* monoclinic Co5Ni4Cu3 (Cm): BEEF-vdW (remark: doubtful: it includes the strain energy of another functional's geometry) formation energy 0.10 eV/atom
* cubic PuBi (plutonium monobismuthide) (Fm-3m): LDA (remark: not the ground state; doubtful: it includes the strain energy of another functional's geometry) formation energy -0.24 eV/atom [experiment: formation enthalpy = -117 kJ/mol (298 K)]
* U2S3OCl4 (R3m): MACE-MPA-0+D3(BJ) (machine-learned potential) formation energy -1.51 eV/atom
* rhombohedral Li2BaCd2Ge2 (R-3m): LDA (remark: doubtful: it includes the strain energy of another functional's geometry) formation energy -0.46 eV/atom
* monoclinic FeCo3Pt4Ni6 (Pm): PBEsol formation energy 0.03 eV/atom
* tetragonal TiPt8 (I4/mmm): SevenNet-0 (machine-learned potential) formation energy -0.43 eV/atom
* cubic Po3Se (Im-3m): PBEsol+SOC (remark: doubtful: it includes the strain energy of another functional's geometry) formation energy 0.03 eV/atom
* TaMn5Al4 (P4/mmm): PBEsol formation energy -0.22 eV/atom
* monoclinic V5Pd7 (C2/m): r2SCAN formation energy -0.21 eV/atom
* rhombohedral Rb5CuSb2 (R-3m): PBEsol formation energy -0.32 eV/atom
* orthorhombic Ca2PtO4 (Pbam): MACE-MPA-0+D3(BJ) (machine-learned potential) formation energy -2.24 eV/atom
* tetragonal Sc3Ni2Ga (P4/mmm): OFR2 (remark: doubtful: it includes the strain energy of another functional's geometry) formation energy -0.54 eV/atom